ordered Hf₀.₂₅Zr₀.₅Ti₀.₂₅S₂ in Pm, free-standing 2D crystal, 2 monolayers by DFT (LDA) → ionization energy 6.4 eV
ZnSrBa₂ in P4/mmm, neutral interstitial zinc, supercell size: 32 atoms by r2SCAN+SOC → density of states within about 0.4 eV of the Fermi level 1.031 states/eV per atom
(311)-oriented Co₃V surface in Pm3̄m, slab thickness = 5.2 Å by DFT-r2SCAN (remark: doubtful) → magnetic moment 0.6 μB per atom
Co₃FeB₂ in Fmm2 by MACE-MPA-0 (machine-learned potential) → elastic Debye temperature 649.5 K